We ran DFT-PBEsol on Co$_3$Si (space group Cmcm) and found that its V/N is 10.3 Å³ per atom.

We ran r²SCAN+U on Co$_{13}$Cu$_5$O$_{24}$ (space group Cm) and found that its saturation magnetisation μ_0M_s is 0.00 T and its energy of the lowest non-ferromagnetic order relative to the ferromagnetic state is -12 meV per magnetic atom.

When As$_2$CaS$_6$Si (space group Cm) is calculated with DFT-r2SCAN, the crystallographic density D$_x$ is 2.51 g/cm³, the E$_{compound}$ − E$_{competing}$ phases is 97 meV atom⁻¹ and the atomization energy per atom is 3.74 eV atom⁻¹.

When CoO$_7$Ta$_2$ (space group P$\bar{1}$) is calculated with r²SCAN+U+rVV10, the crystallographic density D$_x$ is 8.26 g/cm³ and the E$_{compound}$ − E$_{competing}$ phases is 67 meV atom⁻¹.

When AlAsNiSe (space group P$\bar{3}$m1) is calculated with r²SCAN+rVV10, the E$_{form}$ is -0.52 eV atom⁻¹.

We ran DFT-r2SCAN on Ga$_3$N$_5$W (space group Cmc2$_1$) and found that its crystallographic density D$_x$ is 8.03 g/cm³, its E$_{compound}$ − E$_{competing}$ phases is 105 meV atom⁻¹ and its atomization energy per atom is 4.98 eV atom⁻¹.

We ran DFT-r2SCAN on CCeCo (space group P2$_1$/c) and found that its E$_{form}$ is -0.21 eV atom⁻¹.

When Co$_2$PtV (space group Pmmn) is calculated with DFT-r2SCAN, the K$_0$ is 191 GPa.